First-principles data

r²SCAN run on Ca2HfGeO6 [I4/m] finished: median energy of optical transitions = 9.525 eV
GGA-PBEsol run on LuSeH [P6̄m2] finished: median energy of optical transitions = 5.042 eV
TASK run on Sr₂AgCuS₂F₂ [P4̄m2] finished: median energy of optical transitions = 7.660 eV
HSE run on KNaLiAg₃P₂ [R3m], same cell size and shape as KNaLiAu₃P₂ finished: median energy of optical transitions = 3.519 eV
r²SCAN run on Ag₃ZrF₇ [R3m] finished: median energy of optical transitions = 9.729 eV
HSE run on Na₂TeF₆ [P3̄1c] finished: median energy of optical transitions = 9.527 eV
EV93 run on epsilon-MoO₃, under +1.5% shear between [100] and [010] finished: median energy of optical transitions = 5.412 eV
EV93 run on CuGa₂AsSe₂ [I4̄m2] finished: median energy of optical transitions = 3.998 eV
GGA-PBEsol run on Ca2Si3O8 [C2/m], -1% biaxial strain in the (001) plane finished: median energy of optical transitions = 11.90 eV, E_strain = 1.794 meV/atom, average in-plane normal stress (+ tensile, − compressive) = -2.498 GPa
DSH run on LiAlSe₂ [Cm] finished: median energy of optical transitions = 7.620 eV
TM run on Sr2ZrTiO6 [P4/mmm], on the lattice of Ba2ZrTiO6 finished: median energy of optical transitions = 6.548 eV
r²SCAN run on CdHg₃Zn₃Se₇ [R3m] finished: median energy of optical transitions = 4.124 eV